Computed values

Calculations on an O atom (bonded to 3 In and 1 Zn; 3.65 Å from the defect) at an O vacancy (charge +2; the missing O was bonded to 2 In and 1 Zn; nearest metals Zn at 2.3 Å, In at 2.3 Å, In at 2.5 Å, Zn at 3.0 Å and Zn at 3.1 Å) in a-InZnO (In:Zn = 5:1) with DFT (r2SCAN) (remark: not checked against measurements; a learned potential made the glass; without the cell's charged background, about 0.2 eV higher per unit of positive charge; with the core hole its sign may differ) yield an initial-state O 1s core-level shift (CLS) from the mean O binding energy in the defect-free film of -0.31 eV and a change in the atom's initial-state O 1s binding energy on introducing the defect of 0.03 eV.
With DFT (r2SCAN), we obtain for an O atom (bonded to 3 Ga; 3.22 Å from the defect) at an O vacancy (charge +2; the missing O was bonded to 2 In and 1 Ga; nearest metals In at 2.1 Å, In at 2.7 Å, Ga at 3.0 Å, Ga at 3.0 Å and Ga at 3.2 Å) in amorphous In-Ga oxide (In:Ga = 1:1) (remark: not checked against measurements; a learned potential made the glass; includes a lasting rearrangement of the glass; without the cell's charged background, about 0.2 eV higher per unit of positive charge; with the core hole its sign may differ) an initial-state O 1s core-level shift (CLS) from the mean O binding energy in the defect-free film of 0.25 eV and a change in the atom's initial-state O 1s binding energy on introducing the defect of -0.09 eV.
Calculations on an O atom (bonded to 3 In; 2.64 Å from the defect) at an O vacancy (charge +2; the missing O was bonded to 2 In and 2 Zn; nearest metals In at 2.1 Å, Zn at 2.4 Å, In at 2.5 Å, Zn at 2.7 Å and Zn at 2.9 Å) in amorphous indium gallium zinc oxide with an atomic ratio of In:Ga:Zn = 5:1:3 with DFT (r2SCAN) (remark: not checked against measurements; a learned potential made the glass; includes a lasting rearrangement of the glass; without the cell's charged background, about 0.2 eV higher per unit of positive charge; with the core hole its sign may differ) yield an initial-state O 1s core-level shift (CLS) from the mean O binding energy in the defect-free film of -0.37 eV and a change in the atom's initial-state O 1s binding energy on introducing the defect of 0.21 eV.
Calculations on an O atom (bonded to 2 Ga and 1 Zn; 2.79 Å from the defect) at an O vacancy with one H 2.5 Å away (charge -1; as H on metal; the missing O was bonded to 1 In and 2 Zn; the metals nearest to the vacant site are Zn at 1.2 Å, In at 1.9 Å, Zn at 2.8 Å, Ga at 3.1 Å and Ga at 3.4 Å) in amorphous InGaZnO4 of low density (5.24 g/cm³) with DFT (r2SCAN) (remark: not checked against measurements; a learned potential made the glass; metals trap two of the electrons, and in HSE06 such forms are almost never as stable as charge +1; without the cell's charged background, about 0.2 eV higher per unit of positive charge; with the core hole its sign may differ) yield an initial-state O 1s core-level shift (CLS) from the mean O binding energy in the defect-free film of -0.26 eV and a change in the atom's initial-state O 1s binding energy on introducing the defect of -0.28 eV.
With DFT (r2SCAN), we obtain for an O atom (bonded to 3 Ga; 3.39 Å from the defect) at an O vacancy holding one H (charge -1; as H on metal; the missing O was bonded to 3 Ga; nearest metals Ga at 1.8 Å, Ga at 1.8 Å, Ga at 2.5 Å, Ga at 3.4 Å and Ga at 3.7 Å) in amorphous Ga-Zn oxide (Ga:Zn = 5:1) (remark: not checked against measurements; a learned potential made the glass; metals trap two of the electrons; without the cell's charged background, about 0.2 eV higher per unit of positive charge; with the core hole its sign may differ) an initial-state O 1s core-level shift (CLS) from the mean O binding energy in the defect-free film of -0.34 eV and a change in the atom's initial-state O 1s binding energy on introducing the defect of -0.14 eV.
With DFT (r2SCAN), we obtain for an O atom (bonded to 3 In and 1 Ga; 3.71 Å from the defect) at an O vacancy (charge 0; the missing O was bonded to 4 In; nearest metals In at 1.7 Å, In at 1.9 Å, In at 2.3 Å, In at 2.4 Å and Ga at 3.5 Å) in a-InGaO (In:Ga = 2:1) (remark: not checked against measurements; a learned potential made the glass; it may ionize in a larger cell; with the core hole its sign may differ) an initial-state O 1s core-level shift (CLS) from the mean O binding energy in the defect-free film of -0.04 eV and a change in the atom's initial-state O 1s binding energy on introducing the defect of -0.09 eV.
With DFT (r2SCAN), we obtain for an O atom (bonded to 3 Ga and 1 Zn; 2.86 Å from the defect) at interstitial H (charge +1; as a hydroxyl; nearest metals Ga at 2.5 Å, Ga at 2.5 Å, Ga at 2.8 Å, Ga at 2.8 Å and In at 3.0 Å) in amorphous indium gallium zinc oxide with an atomic ratio of In:Ga:Zn = 1:4:1 (remark: not checked against measurements; a learned potential made the glass; without the cell's charged background, about 0.2 eV higher per unit of positive charge; with the core hole its sign may differ) an initial-state O 1s core-level shift (CLS) from the mean O binding energy in the defect-free film of 0.38 eV and a change in the atom's initial-state O 1s binding energy on introducing the defect of 0.06 eV.
With DFT (r2SCAN), we obtain for an O atom (bonded to 2 In and 1 Ga; 1.70 Å from the defect) at interstitial H (charge -1; as a hydroxyl; nearest metals Ga at 2.5 Å, In at 2.7 Å, In at 2.8 Å, In at 3.0 Å and Ga at 3.0 Å) in amorphous indium gallium zinc oxide with an atomic ratio of In:Ga:Zn = 2:3:1 (remark: not checked against measurements; a learned potential made the glass; it may ionize in a larger cell; metals trap two of the electrons, and in HSE06 such forms are almost never as stable as charge +1; without the cell's charged background, about 0.2 eV higher per unit of positive charge; with the core hole its sign may differ) an initial-state O 1s core-level shift (CLS) from the mean O binding energy in the defect-free film of -0.37 eV and a change in the atom's initial-state O 1s binding energy on introducing the defect of -0.23 eV.
Calculations on an O atom (bonded to 1 In and 3 Zn; 3.06 Å from the defect) at interstitial H (charge -1; as H on metal; nearest metals Zn at 1.7 Å, Zn at 1.8 Å, Zn at 2.8 Å, Zn at 3.0 Å and In at 3.0 Å) in amorphous In-Ga-Zn oxide (In:Ga:Zn = 1:1:2) with DFT (r2SCAN) (remark: not checked against measurements; a learned potential made the glass; usually not the lowest form at this charge; without the cell's charged background, about 0.2 eV higher per unit of positive charge; with the core hole its sign may differ) yield an initial-state O 1s core-level shift (CLS) from the mean O binding energy in the defect-free film of -0.35 eV and a change in the atom's initial-state O 1s binding energy on introducing the defect of -0.23 eV.
Calculations on an O atom (bonded to 1 Ga and 2 Zn; 3.58 Å from the defect) at interstitial H (charge +1; as a hydroxyl; nearest metals Zn at 2.4 Å, Ga at 2.4 Å, Zn at 2.5 Å, Zn at 2.7 Å and Ga at 2.9 Å) in a-GaZnO (Ga:Zn = 1:2) with DFT (r2SCAN) (remark: not checked against measurements; a learned potential made the glass; without the cell's charged background, about 0.2 eV higher per unit of positive charge; with the core hole its sign may differ) yield an initial-state O 1s core-level shift (CLS) from the mean O binding energy in the defect-free film of -0.40 eV and a change in the atom's initial-state O 1s binding energy on introducing the defect of 0.07 eV.
Calculations on an O atom (bonded to 1 In, 1 Ga and 1 Zn; 2.65 Å from the defect) at interstitial H (charge -1; as H on metal; nearest metals In at 1.8 Å, Ga at 2.5 Å, Zn at 2.7 Å, In at 3.0 Å and Ga at 3.1 Å) in amorphous In-Ga-Zn oxide (In:Ga:Zn = 3:2:1) with DFT (r2SCAN) (remark: not checked against measurements; a learned potential made the glass; usually not the lowest form at this charge; without the cell's charged background, about 0.2 eV higher per unit of positive charge; with the core hole its sign may differ) yield an initial-state O 1s core-level shift (CLS) from the mean O binding energy in the defect-free film of -0.15 eV and a change in the atom's initial-state O 1s binding energy on introducing the defect of -0.22 eV.
With DFT (r2SCAN), we obtain for an O atom (bonded to 1 In, 1 Ga and 1 Zn; 2.98 Å from the defect) (the higher in shift of 2 such) at an O vacancy (charge 0; the missing O was bonded to 3 In and 1 Zn; nearest metals Zn at 1.9 Å, In at 1.9 Å, In at 2.1 Å, In at 2.3 Å and Ga at 3.3 Å) in amorphous indium gallium zinc oxide with an atomic ratio of In:Ga:Zn = 2:1:3 (remark: not checked against measurements; a learned potential made the glass; with the core hole its sign may differ) an initial-state O 1s core-level shift (CLS) from the mean O binding energy in the defect-free film of 0.05 eV and a change in the atom's initial-state O 1s binding energy on introducing the defect of -0.02 eV.
Calculations on an O atom (bonded to 1 In and 3 Zn; 2.96 Å from the defect) at an O vacancy holding one H (charge -1; as H on metal; the missing O was bonded to 3 In; nearest metals In at 2.1 Å, In at 2.2 Å, In at 2.3 Å, Zn at 3.1 Å and Zn at 3.2 Å) in a-InZnO (In:Zn = 1:1) with DFT (r2SCAN) (remark: not checked against measurements; a learned potential made the glass; it may ionize in a larger cell; metals trap two of the electrons, and in HSE06 such forms are almost never as stable as charge +1; without the cell's charged background, about 0.2 eV higher per unit of positive charge; with the core hole its sign may differ) yield an initial-state O 1s core-level shift (CLS) from the mean O binding energy in the defect-free film of 0.23 eV and a change in the atom's initial-state O 1s binding energy on introducing the defect of -0.06 eV.
Calculations on an O atom (bonded to 2 In and 2 Zn; 2.75 Å from the defect) at an O vacancy with one H 3.4 Å away (charge -1; as H on metal; the missing O was bonded to 3 In and 1 Zn; the metals nearest to the vacant site are In at 1.7 Å, Zn at 2.0 Å, Zn at 2.2 Å, Zn at 2.7 Å and Zn at 3.0 Å) in a-InZnO (In:Zn = 1:3) with DFT (r2SCAN) (remark: not checked against measurements; a learned potential made the glass; it may ionize in a larger cell; metals trap two of the electrons, and in HSE06 such forms are almost never as stable as charge +1; without the cell's charged background, about 0.2 eV higher per unit of positive charge; with the core hole its sign may differ) yield an initial-state O 1s core-level shift (CLS) from the mean O binding energy in the defect-free film of 0.28 eV and a change in the atom's initial-state O 1s binding energy on introducing the defect of 0.28 eV.
With DFT (r2SCAN), we obtain for an O atom (bonded to 3 Ga; 3.25 Å from the defect) at interstitial H (charge +1; as a hydroxyl; nearest metals Ga at 2.3 Å, Ga at 2.4 Å, Ga at 2.4 Å, Ga at 2.5 Å and Ga at 2.9 Å) in amorphous Ga2O3 (remark: not checked against measurements; a learned potential made the glass; without the cell's charged background, about 0.2 eV higher per unit of positive charge; with the core hole its sign may differ) an initial-state O 1s core-level shift (CLS) from the mean O binding energy in the defect-free film of -0.34 eV and a change in the atom's initial-state O 1s binding energy on introducing the defect of 0.10 eV.
Calculations on an O atom (bonded to 2 In and 2 Zn; 2.97 Å from the defect) at an O vacancy (charge 0; the missing O was bonded to 2 In and 2 Zn; nearest metals In at 1.5 Å, Zn at 1.8 Å, Zn at 2.2 Å, Ga at 3.0 Å and In at 3.1 Å) in amorphous indium gallium zinc oxide with an atomic ratio of In:Ga:Zn = 1:1:4 with DFT (r2SCAN) (remark: not checked against measurements; a learned potential made the glass; with the core hole its sign may differ) yield an initial-state O 1s core-level shift (CLS) from the mean O binding energy in the defect-free film of -0.23 eV and a change in the atom's initial-state O 1s binding energy on introducing the defect of -0.01 eV.
With DFT (r2SCAN), we obtain for an O atom (bonded to 3 Ga; 3.32 Å from the defect) at interstitial H (charge +1; as a hydroxyl; nearest metals Ga at 2.3 Å, Ga at 2.5 Å, Ga at 2.6 Å, Ga at 2.7 Å and Ga at 2.9 Å) in amorphous In-Ga oxide (In:Ga = 1:5) (remark: not checked against measurements; a learned potential made the glass; without the cell's charged background, about 0.2 eV higher per unit of positive charge; with the core hole its sign may differ) an initial-state O 1s core-level shift (CLS) from the mean O binding energy in the defect-free film of 0.69 eV and a change in the atom's initial-state O 1s binding energy on introducing the defect of 0.14 eV.
With DFT (r2SCAN), we obtain for an O atom (bonded to 4 In; to 3 In without the defect; 3.14 Å from the defect) at interstitial H (charge +1; as a hydroxyl; nearest metals Ga at 2.7 Å, In at 2.7 Å, In at 2.8 Å, In at 2.9 Å and In at 3.0 Å) in amorphous indium gallium zinc oxide with an atomic ratio of In:Ga:Zn = 4:1:1 (remark: not checked against measurements; a learned potential made the glass; includes a lasting rearrangement of the glass; without the cell's charged background, about 0.2 eV higher per unit of positive charge; with the core hole its sign may differ) an initial-state O 1s core-level shift (CLS) from the mean O binding energy in the defect-free film of 0.48 eV and a change in the atom's initial-state O 1s binding energy on introducing the defect of 0.56 eV.
With DFT (r2SCAN), we obtain for an O atom (bonded to 3 Ga; 3.33 Å from the defect) at an O vacancy (charge +2; the missing O was bonded to 1 In and 2 Ga; nearest metals Ga at 2.0 Å, Ga at 2.1 Å, In at 2.2 Å, Ga at 3.3 Å and Ga at 3.5 Å) in a-InGaO (In:Ga = 1:2) (remark: not checked against measurements; a learned potential made the glass; without the cell's charged background, about 0.2 eV higher per unit of positive charge; with the core hole its sign may differ) an initial-state O 1s core-level shift (CLS) from the mean O binding energy in the defect-free film of 0.18 eV and a change in the atom's initial-state O 1s binding energy on introducing the defect of 0.17 eV.
Calculations on an O atom (bonded to 3 In; 3.38 Å from the defect) at an O vacancy (charge 0; the missing O was bonded to 4 In; nearest metals In at 1.4 Å, In at 2.0 Å, In at 2.4 Å, In at 2.8 Å and Zn at 3.7 Å) in amorphous In-Zn oxide (In:Zn = 2:1) with DFT (r2SCAN) (remark: not checked against measurements; a learned potential made the glass; with the core hole its sign may differ) yield an initial-state O 1s core-level shift (CLS) from the mean O binding energy in the defect-free film of 0.32 eV and a change in the atom's initial-state O 1s binding energy on introducing the defect of 0.15 eV.
With DFT (r2SCAN), we obtain for an O atom (bonded to 2 In and 1 Ga; 3.93 Å from the defect) at an O vacancy with one H 2.7 Å away (charge -1; as H on metal; the missing O was bonded to 1 In, 1 Ga and 1 Zn; the metals nearest to the vacant site are Ga at 1.6 Å, Zn at 1.7 Å, In at 2.3 Å, Zn at 3.2 Å and Zn at 3.7 Å) in amorphous In-Ga-Zn oxide (In:Ga:Zn = 5:1:6) (remark: not checked against measurements; a learned potential made the glass; it may ionize in a larger cell; metals trap two of the electrons, and in HSE06 such forms are almost never as stable as charge +1; without the cell's charged background, about 0.2 eV higher per unit of positive charge; with the core hole its sign may differ) an initial-state O 1s core-level shift (CLS) from the mean O binding energy in the defect-free film of 0.06 eV and a change in the atom's initial-state O 1s binding energy on introducing the defect of -0.19 eV.
With DFT (r2SCAN), we obtain for an O atom (bonded to 4 Zn; 3.24 Å from the defect) at an O vacancy holding two H (charge 0; as two H on metals; the missing O was bonded to 4 Zn; nearest metals Zn at 1.6 Å, Zn at 2.1 Å, Zn at 2.1 Å, Zn at 2.7 Å and Zn at 3.5 Å) in amorphous Ga-Zn oxide (Ga:Zn = 1:5) (remark: not checked against measurements; a learned potential made the glass; includes a lasting rearrangement of the glass; with the core hole its sign may differ) an initial-state O 1s core-level shift (CLS) from the mean O binding energy in the defect-free film of 0.03 eV and a change in the atom's initial-state O 1s binding energy on introducing the defect of 0.07 eV.
With DFT (r2SCAN), we obtain for an O atom (bonded to 3 Ga; 2.96 Å from the defect) at interstitial H (charge +1; as a hydroxyl; nearest metals Ga at 2.4 Å, Ga at 2.4 Å, Ga at 2.6 Å, Ga at 2.9 Å and Ga at 2.9 Å) in a-GaZnO (Ga:Zn = 2:1) (remark: not checked against measurements; a learned potential made the glass; includes a lasting rearrangement of the glass; without the cell's charged background, about 0.2 eV higher per unit of positive charge; with the core hole its sign may differ) an initial-state O 1s core-level shift (CLS) from the mean O binding energy in the defect-free film of 0.45 eV and a change in the atom's initial-state O 1s binding energy on introducing the defect of -0.23 eV.
With DFT (r2SCAN), we obtain for an O atom (bonded to 1 In and 3 Zn; 2.52 Å from the defect) at an O vacancy holding one H (charge -1; as H on metal; the missing O was bonded to 1 Ga and 3 Zn; nearest metals Zn at 1.7 Å, Ga at 2.1 Å, Zn at 2.5 Å, Zn at 2.8 Å and In at 2.8 Å) in amorphous In-Ga-Zn oxide (In:Ga:Zn = 2:1:2) (remark: not checked against measurements; a learned potential made the glass; it may ionize in a larger cell; metals trap two of the electrons, and in HSE06 such forms are almost never as stable as charge +1; without the cell's charged background, about 0.2 eV higher per unit of positive charge; with the core hole its sign may differ) an initial-state O 1s core-level shift (CLS) from the mean O binding energy in the defect-free film of 0.17 eV and a change in the atom's initial-state O 1s binding energy on introducing the defect of 0.35 eV.